F₃Mn₂ (F-43m, #216) was studied in HSE06, where its formation enthalpy equals -2.36 eV atom⁻¹. Within r2SCAN, AgAl₂Cr (P4/mmm, #123) is found to have a density of 5.77 g cm⁻³, an energy relative to competing phases of 103 meV per atom, a cohesive energy (E_coh) of 3.45 eV atom⁻¹ and a N(EF) of 0.49 per eV per atom. NiO₅Zr₂ (C2/c, #15) was studied in r²SCAN+U, where its volume equals 10.4 Å³ per atom. Within r2SCAN, CaZn2CoTe4 (P3m1) (remark: the magnetic order is undecided) is found to have a magnetic moment per atom of 0.21 μB/atom.